{"compound": "ZrSiO4", "space_group": "I41/amd", "system": "vacancy of O next to a vacancy of Si, charge -3, spin 1/2, about Cs symmetry, nucleus: O with 1 Si at 1.62 Å and 2 Zr at 2.15 to 2.25 Å, 2.15 Å from the atom with the most spin", "method": "HSE06", "principal ¹⁷O hyperfine value (smallest in size) [MHz]": -32.0, "principal ¹⁷O hyperfine value (middle in size) [MHz]": -32.5, "principal ¹⁷O hyperfine value (largest in size) [MHz]": -37.1, "core-polarization part of the isotropic ¹⁷O hyperfine coupling [MHz]": 0.21}
{"compound": "monoclinic HfO2", "space_group": "P21/c", "system": "La on Hf's site next to Ta on Hf's site, charge -1, spin 1/2, about C1 symmetry, nucleus: O with 1 Hf at 2.01 Å, 1 Ta at 2.02 Å and 1 La at 2.40 Å, 2.02 Å from the atom with the most spin", "method": "HSE06", "principal ¹⁷O hyperfine value (smallest in size) [MHz]": -2.96, "principal ¹⁷O hyperfine value (middle in size) [MHz]": 8.05, "principal ¹⁷O hyperfine value (largest in size) [MHz]": 8.95, "core-polarization part of the isotropic ¹⁷O hyperfine coupling [MHz]": 1.03}
{"compound": "tetragonal rutile stannic oxide", "system": "nitrogen substituting for oxygen complexed with fluorine substituting for oxygen, charge +1, spin 1/2, about C2v symmetry, nucleus: O with 3 Sn at 2.05 to 2.07 Å, 3.43 Å from the atom with the most spin, mean of 2 alike", "method": "HSE06", "principal ¹⁷O hyperfine value (smallest in size) [MHz]": 0.89, "principal ¹⁷O hyperfine value (middle in size) [MHz]": 0.96, "principal ¹⁷O hyperfine value (largest in size) [MHz]": -1.47, "core-polarization part of the isotropic ¹⁷O hyperfine coupling [MHz]": 0.43}
{"compound": "ordered Hf0.5Zr0.5O2", "space_group": "Pc, no. 7", "system": "tungsten substituting for hafnium complexed with carbon substituting for oxygen, polar orthorhombic phase, Hf and Zr in alternate (001) planes, charge +1, spin 1/2, on the O site with 2 Hf and 1 Zr at a mean 2.11 Å, about C1 symmetry, nucleus: O with 1 W at 2.07 Å, 1 Hf at 2.08 Å and 1 Zr at 2.22 Å, 2.6 Å from the atom with the most spin", "method": "HSE06", "remark": "this charge is never the stable one", "principal ¹⁷O hyperfine value (smallest in size) [MHz]": 0.25, "principal ¹⁷O hyperfine value (middle in size) [MHz]": 0.77, "principal ¹⁷O hyperfine value (largest in size) [MHz]": -34.3, "core-polarization part of the isotropic ¹⁷O hyperfine coupling [MHz]": 9.22}
{"compound": "α-quartz silicon dioxide", "system": "interstitial potassium atom complexed with zirconium substituting for silicon, charge 0, spin 1/2, about C1 symmetry, nucleus: O with 1 Si at 1.58 Å and 1 Zr at 1.98 Å, 1.98 Å from the atom with the most spin", "method": "HSE06", "remark": "this charge is never the stable one", "principal ¹⁷O hyperfine value (smallest in size) [MHz]": 1.44, "principal ¹⁷O hyperfine value (middle in size) [MHz]": 2.40, "principal ¹⁷O hyperfine value (largest in size) [MHz]": -5.76, "core-polarization part of the isotropic ¹⁷O hyperfine coupling [MHz]": 1.04}
{"compound": "hafnium orthosilicate", "space_group": "I41/amd, no. 141", "system": "phosphorus substituting for silicon complexed with phosphorus substituting for silicon, charge -1, spin 1/2, about C1 symmetry, nucleus: O with 1 P at 1.58 Å and 2 Hf at 2.17 to 2.35 Å, 3.15 Å from the atom with the most spin", "method": "HSE06", "remark": "this charge is never the stable one", "principal ¹⁷O hyperfine value (smallest in size) [MHz]": -14.5, "principal ¹⁷O hyperfine value (middle in size) [MHz]": -14.7, "principal ¹⁷O hyperfine value (largest in size) [MHz]": -23.7, "core-polarization part of the isotropic ¹⁷O hyperfine coupling [MHz]": 1.97}
{"compound": "m-zirconium oxide", "system": "tantalum substituting for zirconium complexed with aluminum substituting for zirconium, charge -1, spin 1/2, about C1 symmetry, nucleus: O with 1 Ta at 2.02 Å and 2 Zr at 2.08 to 2.11 Å, 2.02 Å from the atom with the most spin", "method": "HSE06", "principal ¹⁷O hyperfine value (smallest in size) [MHz]": -4.13, "principal ¹⁷O hyperfine value (middle in size) [MHz]": 7.64, "principal ¹⁷O hyperfine value (largest in size) [MHz]": 8.54, "core-polarization part of the isotropic ¹⁷O hyperfine coupling [MHz]": 0.98}
{"compound": "alpha-aluminium oxide", "space_group": "R-3c, no. 167", "system": "interstitial rhodium atom, charge +1, spin 1, about S6 symmetry, nucleus: O with 4 Al at 1.85 to 1.98 Å, 4.66 Å from the atom with the most spin, mean of 6 alike", "method": "HSE06", "principal ¹⁷O hyperfine value (smallest in size) [MHz]": -1.06, "principal ¹⁷O hyperfine value (middle in size) [MHz]": -1.07, "principal ¹⁷O hyperfine value (largest in size) [MHz]": -1.92, "core-polarization part of the isotropic ¹⁷O hyperfine coupling [MHz]": 0.13}
{"compound": "tetragonal germanium oxide", "system": "vanadium substituting for germanium, charge 0, spin 1/2, about D2h symmetry, nucleus: O with 3 Ge at 1.88 to 1.91 Å, 3.34 Å from the atom with the most spin, mean of 4 alike", "method": "HSE06", "principal ¹⁷O hyperfine value (smallest in size) [MHz]": -0.10, "principal ¹⁷O hyperfine value (middle in size) [MHz]": -0.42, "principal ¹⁷O hyperfine value (largest in size) [MHz]": -1.06, "core-polarization part of the isotropic ¹⁷O hyperfine coupling [MHz]": -0.01}
{"compound": "monoclinic gallia", "system": "germanium substituting for gallium complexed with iron substituting for gallium, charge +1, spin 5/2, on the Ga site with 4 O at a mean 1.84 Å and the Ga site with 6 O at a mean 2.00 Å, about C1 symmetry, nucleus: O with 2 Ga at 1.84 to 1.93 Å and 1 Fe at 1.95 Å, 1.95 Å from the atom with the most spin", "method": "HSE06", "principal ¹⁷O hyperfine value (smallest in size) [MHz]": -9.48, "principal ¹⁷O hyperfine value (middle in size) [MHz]": -12.0, "principal ¹⁷O hyperfine value (largest in size) [MHz]": -17.9, "core-polarization part of the isotropic ¹⁷O hyperfine coupling [MHz]": 3.54}
{"compound": "hexagonal lanthanum(III) oxide", "space_group": "P-3m1, no. 164", "system": "zinc substituting for lanthanum, charge -2, spin 1/2, about Cs symmetry, nucleus: O with 4 La at 2.35 to 2.41 Å, 3.75 Å from the atom with the most spin", "method": "HSE06", "remark": "this charge is never the stable one", "principal ¹⁷O hyperfine value (smallest in size) [MHz]": -3.70, "principal ¹⁷O hyperfine value (middle in size) [MHz]": -3.72, "principal ¹⁷O hyperfine value (largest in size) [MHz]": -14.1, "core-polarization part of the isotropic ¹⁷O hyperfine coupling [MHz]": 2.70}
{"compound": "cubic Y2O3", "space_group": "Ia-3", "system": "vacancy of O next to a vacancy of Y, charge 0, spin 1/2, on the Y site with 6 O at a mean 2.28 Å, about C1 symmetry, nucleus: O with 3 Y at 2.12 to 2.22 Å, 3.28 Å from the atom with the most spin", "method": "HSE06", "remark": "this charge is never the stable one", "principal ¹⁷O hyperfine value (smallest in size) [MHz]": 0.59, "principal ¹⁷O hyperfine value (middle in size) [MHz]": 0.82, "principal ¹⁷O hyperfine value (largest in size) [MHz]": -9.66, "core-polarization part of the isotropic ¹⁷O hyperfine coupling [MHz]": 2.92}
{"compound": "wurtzite zinc(II) oxide", "system": "palladium substituting for zinc, charge -1, spin 1/2, about Cs symmetry, nucleus: O with 4 Zn at 1.98 to 1.99 Å, 3.09 Å from the atom with the most spin", "method": "HSE06", "principal ¹⁷O hyperfine value (smallest in size) [MHz]": -18.5, "principal ¹⁷O hyperfine value (middle in size) [MHz]": -18.6, "principal ¹⁷O hyperfine value (largest in size) [MHz]": -28.1, "core-polarization part of the isotropic ¹⁷O hyperfine coupling [MHz]": 2.25}
{"compound": "sinoite (disilicon dinitride oxide)", "system": "oxygen-on-nitrogen antisite complexed with boron substituting for silicon, charge +1, spin 1/2, about C1 symmetry, nucleus: O with 2 Si at 1.61 to 1.66 Å, 2.73 Å from the atom with the most spin", "method": "HSE06", "principal ¹⁷O hyperfine value (smallest in size) [MHz]": -4.64, "principal ¹⁷O hyperfine value (middle in size) [MHz]": -4.68, "principal ¹⁷O hyperfine value (largest in size) [MHz]": -16.6, "core-polarization part of the isotropic ¹⁷O hyperfine coupling [MHz]": 2.97}
{"compound": "anatase (titania)", "system": "chromium substituting for titanium, charge +2, spin 1, about Cs symmetry, nucleus: O with 3 Ti at 1.92 to 1.99 Å, 4.35 Å from the atom with the most spin, mean of 2 alike", "method": "HSE06", "remark": "a lower, rearranged state exists; the ground state is unsure", "principal ¹⁷O hyperfine value (smallest in size) [MHz]": -0.72, "principal ¹⁷O hyperfine value (middle in size) [MHz]": -0.79, "principal ¹⁷O hyperfine value (largest in size) [MHz]": -8.27, "core-polarization part of the isotropic ¹⁷O hyperfine coupling [MHz]": 1.99}
{"compound": "tetragonal SrTiO3", "space_group": "I4/mcm", "system": "Pt on Ti's site, charge +1, spin 1/2, about C1 symmetry, nucleus: O with 1 Pt at 1.93 Å, 1 Ti at 2.07 Å and 3 Sr at 2.64 to 2.78 Å, 1.93 Å from the atom with the most spin", "method": "HSE06", "remark": "some of the distortion may be the host's own", "principal ¹⁷O hyperfine value (smallest in size) [MHz]": 11.8, "principal ¹⁷O hyperfine value (middle in size) [MHz]": 12.7, "principal ¹⁷O hyperfine value (largest in size) [MHz]": -55.8, "core-polarization part of the isotropic ¹⁷O hyperfine coupling [MHz]": 18.6}